the reaction SiHCl3* → SiCl3* + H* on Ni/Si-terminated NiSi(111) precovered with 7.8 Ni per nm² (1.16 nm² cell) was studied in optB88-vdW//rev-vdW-DF2 (remark: the same calculation in rev-vdW-DF2 missed its lab check on clean surfaces' barriers; no saddle, as the path falls straight to the products), where its top of the proposed energy profile, with the gas-phase reactant as the zero of energy equals -1.43 eV.

An O atom (bonded to 4 In at 2.14 to 2.20 Å) in amorphous In2O3 (defect-free, quenched sample 5) was studied in LAK on r²SCAN geometries (remark: such values missed their lab check; a learned potential made the glass), where its ¹⁷O quadrupole coupling constant (C_Q) equals -1.51 MHz.

the surface reaction SiH₂I₂_ad → SiHI₂_ad + H_ad on Si-terminated NbSi₂(101̄2) in the presence of 5.2 coadsorbed I per nm² (supercell area of 1.53 nm²) was studied in harmonic transition-state theory on rev-vdW-DF2 (remark: this method missed its lab check on clean surfaces' barriers; the surface itself rearranges; any barrier to entering the layer is left out), where its log10(reaction probability per collision from the gas) at 300 °C, site blocking by the layer ignored equals -4.5.

An In atom (neighbours O at 2.18, 2.19, 2.30, 2.37 and 2.45 Å; H at 1.72 Å; nearest metal Ga at 3.10 Å; 1.72 Å from the defect) at an O vacancy with one H 3.2 Å away (charge -1; as H on metal; the missing O was bonded to 2 In, 1 Ga and 1 Zn; the metals nearest to the vacant site are Ga at 1.5 Å, In at 1.9 Å, In at 2.1 Å, Ga at 3.7 Å and In at 3.8 Å) in amorphous multicomponent oxide with In, Ga and Zn cations in a mole ratio of 4:1:1 was studied in r²SCAN ΔSCF (remark: not checked against measurements; a learned potential made the glass; it may ionize in a larger cell; metals trap two of the electrons, and in HSE06 such forms are almost never as stable as charge +1; includes a lasting rearrangement of the glass; without the cell's charged background, about 0.2 eV higher per unit of positive charge), where its ΔBE(In 3d) relative to the In mean in the defect-free film equals 0.04 eV.

Within DD-PBE0 on HSE06 geometries, titanium incorporated on the hafnium sublattice in ferroelectric orthorhombic hafnium(IV) oxide (net charge -2, spin quantum number 1, approx. C1 local symmetry) (remark: the electron may be partly the host's own) is found to have a total spin-up minus spin-down population of the Hf atoms of 0.10 electrons, a total spin-up minus spin-down population of the O atoms of 0.26 electrons and a total spin-up minus spin-down population of the Ti atoms of 1.64 electrons.

Within PBEsol on r²SCAN+rVV10 geometries, perovskite BaTiO3 with 1 Si for Ti in 8 formula units (stress-free, space group Cm, pseudocubic axes a ≤ b ≤ c) (remark: not checked against measurements; functionals give different forms of the perovskite cell) is found to have a mean Born charge of titanium in the b direction of 5.45 e.

Within LAK on r²SCAN geometries, an O atom (bonded to 4 In; 2.93 Å from the defect) at an O vacancy holding one H (charge +1; as H on metal; the missing O was bonded to 2 In, 1 Ga and 1 Zn; nearest metals Ga at 1.8 Å, Zn at 2.3 Å, In at 2.6 Å, In at 2.9 Å and In at 3.1 Å) in amorphous multicomponent oxide with In, Ga and Zn cations in a mole ratio of 3:1:1 (remark: such values missed their lab check; a learned potential made the glass) is found to have a ¹⁷O quadrupole coupling constant (C_Q) of 1.82 MHz.

An O atom (neighbours Zn at 2.01 Å (which has 3 O), In at 2.05 Å (6 O), Zn at 2.09 Å (4 O), In at 2.18 Å (6 O); 2.76 Å from the defect) at an O vacancy (charge 0; the missing O was bonded to 1 In and 2 Zn; nearest metals Zn at 1.6 Å, Zn at 1.6 Å, In at 1.8 Å, In at 3.1 Å and In at 3.6 Å) in amorphous In-Zn-O with In:Zn = 5:1 was studied in DFT (r2SCAN) (remark: such values missed their lab check; a learned potential made the glass), where its ¹⁷O quadrupole coupling constant (C_Q) equals 2.97 MHz and its electric field gradient asymmetry parameter equals 0.80.

Within DFT (PBEsol), the band of the bend of OH bonded to In and Zr (the higher in wavenumber of 2 such; one mode per cell) at the reacting site before the step O-ZrCl3* + H2O → O-ZrCl2(OH)* + HCl (earlier: ZrCl4 binds at O-H and loses Cl as HCl) on amorphous InGaZnO₄ with a surface OH density of 6.9 nm⁻² (1.2 nm² surface cell) (remark: not checked against measurements; one small patch, and a learned potential made the glass; other bonds also changed, which the equation doesn't show) is found to have an infrared intensity I⊥ (per cell, field perpendicular to the surface plane) of 15 km/mol.

Within DFT (r2SCAN), a Ga atom (bonded to 5 O; 3.02 Å from the defect) at an O vacancy (charge +2; the missing O was bonded to 2 In and 1 Zn; nearest metals Zn at 2.2 Å, In at 2.3 Å, In at 2.9 Å, Ga at 3.0 Å and In at 3.6 Å) in amorphous In-Ga-Zn oxide (In:Ga:Zn = 10:1:1) (remark: such values missed their lab check; a learned potential made the glass) is found to have a gallium-71 quadrupolar coupling C_Q of -9.6 MHz and an electric field gradient asymmetry parameter of 0.25.

An O atom (bonded to 2 In and 1 Ga; 3.05 Å from the defect) at an O vacancy holding one H (charge -1; as H on metal; the missing O was bonded to 1 In and 2 Ga; nearest metals Ga at 1.7 Å, In at 1.8 Å, Ga at 2.2 Å, Ga at 3.2 Å and Ga at 3.3 Å) in amorphous In-Ga-O with In:Ga = 1:5 was studied in DFT (r2SCAN) (remark: such values missed their lab check; a learned potential made the glass; metals trap two of the electrons, and in HSE06 such forms are almost never as stable as charge +1), where its ¹⁷O quadrupole coupling constant (C_Q) equals 4.78 MHz and its electric field gradient asymmetry parameter equals 0.55.

Within RPBE on rescaled r²SCAN geometries, the Cu–Cu solute pair (both atoms on Mo lattice sites) in molybdenum (space group Im3̄m) (supercell size: 108 sites) (remark: the same calculation in r2SCAN missed its lab check on indium's pairs in Cu and Ag) is found to have an E_bind for the most energetically favourable geometry found (positive if bound) of 0.191 eV.

Within hybrid DFT (HSE06), near-interface Zn_Hf in an a-HfO₂/a-InGaZn₄O₇ stack (5.9 Å from interface 1 in a-HfO₂, coordinated by 6 O) (remark: one site in one model) is found to have a net spin moment, q = -1 of 1 μB, a d_min of the Zn atom (bond to O, q = -1) of 1.917 Å, a Q(Zn) from IAO analysis, charge state -1 of 1.54 e and a largest local magnetic moment by Hirshfeld analysis, on O, charge state -1 of 0.58 μB.

Within TASK, V_As near the HfO₂/GaAs(001) interface (Ga-terminated GaAs) (1.8 Å deep in GaAs, measured from interface 1 (upper cation-terminated (001) face of GaAs against HfO₂), 4 Ga neighbours) (remark: one site in one model; the defect moves or rebonds away from this site; includes a wider rearrangement of the stack; not converged with the cell's size; the same calculation in HSE06 missed its lab check) is found to have a defect effective U parameter centered on charge state -2 of -1.90 eV and a defect effective U parameter centered on charge state -3 of 2.73 eV.

Within HISS, a single O₂ molecule in an interstitial position in amorphous 2:1 Ga-Zn oxide (void-adjacent site average) (remark: a learned potential made the glass; not checked against measurements, and a related check on crystals missed) is found to have a (2−/0) CTL below the CBM of 1.34 eV, a (1−/0) CTL below the CBM of 1.42 eV and a (2−/1−) CTL below the CBM of 1.26 eV.

sphalerite-type AlN with Sr and Ge occupying 4.17% and 4.17% of the cation sublattice, respectively (fully relaxed Al₄₄Sr₂Ge₂N₄₈ supercell, one special quasi-random structure) was studied in HSE06 on r²SCAN+rVV10 geometries (remark: not checked against measurements), where its valence band offset relative to the wurtzite phase (anion-aligned) equals 0.69 eV and its E_CBM − E_CBM(wurtzite), aligned at the anions equals -0.77 eV.

Within DFT (r2SCAN), the rearranged defect that began as C on W's site in Al5W (space group P6322) (remark: a host atom left its site as it relaxed) is found to have a relaxation volume V_rel calculated with a supercell of 216 lattice sites of 7.3 Å^3, a shortest defect–Al distance of 1.94 Å and an off-site displacement of C from its initial lattice site of 1.68 Å.

the gas-phase dissociation SnCl3(hfac) → SnCl2(hfac) + Cl (hfac: hexafluoroacetylacetonato) was studied in PBE0-D3(BJ)//ωB97X-D3(BJ) (remark: not checked against measurements), where its 0 K bond dissociation energy equals 3.33 eV.

The band of the bend of SiH bonded to two Cl and Si (the lower in wavenumber of 2 such; one mode per cell) at the reacting site after the step SiH2Cl2(g) → SiHCl2* + H* (at an adatom and the nearest rest atom (bare Si and bare Si)) on adsorbate-free Si(111)-2×2 surface with adatoms (1.5 nm² surface cell) was studied in DFT (PBEsol) (remark: not checked against measurements; the product may have lower forms), where its infrared intensity I⊥ (per cell, field perpendicular to the surface plane) equals 100 km/mol.

Within ωB97M-V//ωB97X-D3(BJ), gaseous CoH(iPr-amd) (name: (N,N'-diisopropylacetamidinato)hydridocobalt) (remark: not checked against measurements; not a one-electron transition, so may not be a spectrum's first strong band) is found to have a vertical ionization energy of 7.50 eV.

Within binary-encounter-Bethe (BEB) theory on Hartree-Fock orbitals with an ωB97M-V threshold, gaseous Ge(CF3) (name: (trifluoromethyl)germanium) (remark: this method missed its lab check) is found to have a σ_max (total electron-impact ionization) of 7.45 Å².

Within DD-r²SCAN, bismuth incorporated on the aluminum sublattice in alpha-aluminum(III) oxide (space group R3̄c) (N↑ − N↓ equivalent to 1 μB at q = -1 and 0 μB at q = -2) (remark: such values missed their lab check) is found to have a vertical emission energy for radiative capture of an electron by the defect in charge state -1 of 0.19 eV, an E_opt (vertical), electron photoionization to the conduction band from charge -2 of 3.38 eV, a vertical PL energy, valence band hole captured by the defect at q = -2 of 6.77 eV and a Franck-Condon photoionization energy for hole release from charge -1 of 9.96 eV.

The band of the bend of OH bonded to Si (the highest in wavenumber of 4 such; one mode per cell) at the reacting site after the step O-H* + Si(nPr)(OMe)3 → O-Si(nPr)(OMe)2* + MeOH on hydroxylated α-cristobalite SiO₂(101) (single silanols, 4.9 OH/nm²) (1.6 nm² surface cell) was studied in rev-vdW-DF2 (remark: not checked against measurements; the product may have lower forms), where its infrared intensity I⊥ (per cell, field perpendicular to the surface plane) equals 3.3 km/mol.

Within r²SCAN+rVV10, a free-standing wurtzite (P6_3mc) GaN(0001) slab with 7 cation layers (2×2 cell, 3 OH⁻ on the positive face and 3 H⁺ on the negative face, 1 Y substituting Ga per 35 Å² cell, dopants in the outermost cation layer of the positive face) (remark: not checked against measurements; sensitive to the arrangement of H) is found to have a doping-induced change in the vacuum level difference (positive polar surface minus negative polar surface) of -0.01 eV.

An O atom (neighbours In at 2.04 Å (which has 5 O), In at 2.07 Å (5 O), In at 2.28 Å (7 O); 3.88 Å from the defect) at an O vacancy with one H 2.9 Å away (charge -1; as H on metal; the missing O was bonded to 1 In, 1 Ga and 2 Zn; the metals nearest to the vacant site are Ga at 1.7 Å, In at 1.9 Å, Zn at 2.2 Å, Zn at 2.3 Å and In at 3.6 Å) in amorphous In-Ga-Zn oxide (In:Ga:Zn = 3:2:1) was studied in r²SCAN ΔSCF (remark: not checked against measurements; a learned potential made the glass; it may ionize in a larger cell; metals trap two of the electrons, and in HSE06 such forms are almost never as stable as charge +1; without the cell's charged background, about 0.2 eV higher per unit of positive charge), where its ΔBE(O 1s) relative to the O mean in the defect-free film equals -0.82 eV.

Within rev-vdW-DF2, sulfur diffusion in the Cu lattice (remark: the same calculation in r2SCAN missed its lab check) is found to have a diffusion activation energy Q, including any defect formation of 1.44 eV.

arsenic-substituted Al₀.₆₇Sc₀.₃₃N in the wurtzite structure at an anion-site concentration of 8.33% (zero stress, one Al₃₂Sc₁₆N₄₄As₄ special quasirandom structure (SQS), single-domain) was studied in DFT (r2SCAN) (remark: the same calculation in r2SCAN+rVV10 missed its lab check), where its piezoelectric charge coefficient (d33) equals 9.7 pm/V, its piezoelectric charge coefficient (d31) equals -3.8 pm/V, its piezoelectric charge coefficient (d15) equals -2.6 pm/V and its effective d33,f of a film clamped by its substrate, along c equals 6.48 pm/V.

Within optB86b-vdW on r²SCAN geometries, Pd on Si's site in ZrSi2 (space group Cmcm) (the lowest of the inequivalent sites) (remark: not checked against measurements) is found to have a Pd impurity formation energy, referenced to bulk Pd and bulk Si of -0.57 eV.

SiH₃Cl adsorbed on the Br-precovered Si-terminated C54-TiSi₂(111) surface (8.8 Br/nm²) (supercell area of 1.36 nm²) was studied in rev-vdW-DF2 (remark: this method missed its lab check on clean surfaces; the surface itself rearranges; the layer rearranges into a lower form than its reference; the search may have missed a lower arrangement of the layer; may include a further rebuilding of the surface; the layer is metastable), where its adsorption energy E_ads (negative = bound) equals -0.31 eV.

Within hybrid DFT (HSE06), a silver interstitial defect in rutile tin(IV) oxide (space group P4₂/mnm) (in the lowest-energy configuration along its migration path) (remark: the supercell may bias an open shell's anisotropy; not checked against measurements) is found to have a lowest diagonal component of the elastic dipole tensor in its principal axes, for charge state +2 and a Fermi level at the valence band edge (positive if it swells the crystal) of 12.0 eV, an elastic dipole tensor, middle principal component, q = +2, EF at VBM, positive if the defect expands the lattice of 17.5 eV and a P_max(q = +2, EF = E_VBM), largest eigenvalue of the elastic dipole tensor (positive = expansion) of 23.2 eV.

An H atom (neighbours Zn at 1.62 Å (which has 3 O), In at 2.12 Å (4 O); nearest O at 2.73 and 2.83 Å) at an O vacancy holding two H (charge 0; as two H on metals; the missing O was bonded to 2 In and 2 Zn; nearest metals Zn at 1.9 Å, In at 2.4 Å, Zn at 2.6 Å, In at 2.8 Å and Zn at 3.0 Å) in amorphous In-Zn-O with In:Zn = 1:2 was studied in HSE06 on r²SCAN geometries (remark: such values missed their lab check, which had only other elements; a learned potential made the glass), where its electric quadrupole coupling constant C_Q of the ²H nucleus equals 0.050 MHz and its electric field gradient asymmetry parameter equals 0.52.

Within PBE0-D3(BJ)//ωB97X-D3(BJ), the gas-phase dissociative electron attachment e⁻ + Fe(CO)3(py) → Fe(CO)2(py)⁻ + CO (py: pyridine) (remark: not checked against measurements; a ground state's spin is unsure) is found to have a thermochemical threshold at 0 K of 0.45 eV.